Calculated properties

r2SCAN gives SrCuO6I (#149) (remark: doubtful) a hole mass (harmonic mean over directions) of 4.315 m_e.
PBEsol predicts that Ag2Al2Se3S (C2) has a hole mass (harmonic mean over directions) of 0.405 m_e, a shear modulus (Hill average) of 17.90 GPa, a Young's modulus (Hill average) of 48.46 GPa, a highest zone-centre vibration of the computed cell of 410.5 cm⁻¹, an energy of mixing from AgAlSe2 and AgAlS2 in the I-42d structure of 2.482 meV/atom and a Poisson's ratio (Hill average) of 0.354.
rVV10 predicts that Si2Te3S (#8) has a hole mass (harmonic mean over directions) of 1.235 m_e and a highest zone-centre vibration of the computed cell of 484.3 cm⁻¹.
r2SCAN predicts that the lithium tantalum nitride LiTaN2 (#122) has a hole mass (harmonic mean over directions) of 1.599 m_e.